In4Co2Sc3 (space group #174) by PBEsol+DMFT → largest long-lived d-shell local moment in the paramagnetic state 0.482 μB, largest instantaneous d-electron local moment 1.444 μB
Ru9WTa2 (space group #123), neutral missing Ta atom (v_Ta), periodic cell with 48 atoms by DFT (r2SCAN) → electronic density of states near the Fermi level (within about 0.4 eV) 1.054 states/eV per atom
GdAu2In (space group Fm-3m), (110) surface, 4.9 Å film by MS-PBEl → electronic density of states near the Fermi level (within about 0.2 eV) 0.576 states/eV per atom, largest local spin magnetic moment μ_spin 6.890 μB
InBa2Te4 (space group #11), neutral missing In atom (v_In), supercell size: 28 atoms, reference: pure elements by BEEF-vdW (remark: doubtful: it includes the strain energy of another functional's geometry) → formation energy 2.5 eV
Gd2Ti2O7 (space group Fd-3m), La substituting for Gd, 1 in 8 by DFT (PBEsol) → ΔE_sub 0.1 eV
PdSeS (space group #156) by r2SCAN-L → electronic density of states near the Fermi level (within about 0.2 eV) 0.358 states/eV per atom, mean Fermi speed 4.506 10⁵ m/s
beta-TiAl2O5, Ca substituting for Ti (Ca_Ti), 1/6 substitution by vdW-DF2 (remark: doubtful: it includes the strain energy of another functional's geometry) → ΔE_sub 4.9 eV
GaNiFe2 (space group #216), neutral missing Fe atom (v_Fe) (next to 4 Fe and 4 Ni), periodic cell with 32 atoms by DFT (PBEsol) → mean radial displacement of the defect's first coordination shell (positive outward) -0.017 angstrom, displacement d_max of the most displaced host atom 0.027 angstrom